Task: estimate the vdW-DF-cx result for a sheet of Mo2S3Se (remark: doubtful).
Answer: electron affinity χ 3.94 eV

Task: estimate the PBE result for RhAl intermetallic [R-3m].
Answer: bulk modulus B_0 170 GPa